MgLaAg2 [R-3m] by DFT-HSE06 => compression modulus 52 GPa
Hf2WS3Te3 [P3m1] by rVV10 => compression modulus 35 GPa
InGa4AlP6 [P3m1] by DFT-PBEsol => compression modulus 81 GPa
Fe2Co2PtNi [P4/mmm] by DFT-HSE06 => compression modulus 179 GPa
TiZrMoIr [F-43m] by DFT-PBEsol => compression modulus 206 GPa
AgZnIn2 [Amm2] by PET-OMat-S (machine-learned potential) => compression modulus 44 GPa
CdHg6Se5Te2 [R3m] by SevenNet-l3i5 (machine-learned potential) => compression modulus 39 GPa
LuScAs2O8 [I-4m2] by MACE-MPA-0 (machine-learned potential) => compression modulus 142 GPa
Mg2NbCu3 [P4/mmm] by DFT-PBEsol => compression modulus 101 GPa
Al2SeSCl2 [P-1] by DFT (LDA) => compression modulus 21 GPa
InGa2Al2Sb5 [I-4m2] by PBEsol0 => compression modulus 58 GPa
TaW3Mo4 [Pmm2] by PET-OMAD-S (machine-learned potential) => compression modulus 268 GPa
Zn3SeTe2 [I-4m2] by DFT-PBEsol => compression modulus 55 GPa
La2AlTe [Cmcm] by PET-MAD-S 1.6 (machine-learned potential) => compression modulus 55 GPa
TaCu5 [P4/mmm] by EAM (force field) => compression modulus 125 GPa
HfRuCoAl [F-43m] by PET-OMat-S (machine-learned potential) => compression modulus 185 GPa
ordered Sr1.5Ca0.5Ga [P4/mmm] by SevenNet-0 (machine-learned potential) => compression modulus 22 GPa
Zr2TiO [C2/c] by SevenNet-l3i5 (machine-learned potential) => compression modulus 158 GPa
Ca4MgAg [P4/mmm] by DFT-PBEsol => compression modulus 25 GPa
WMoIrNi [Pmmm] by DFT-PBEsol => compression modulus 311 GPa
K3SbS3 [R3m] by DFT-PBEsol => compression modulus 15 GPa
Au3AlGa2O6 [C2/m] by DFT-PBEsol => compression modulus 180 GPa
Na3H2F [Immm] by PET-MAD-S 1.6 (machine-learned potential) => compression modulus 28 GPa
AuCu2Zn [P4/mmm] by DFT-PBEsol => compression modulus 156 GPa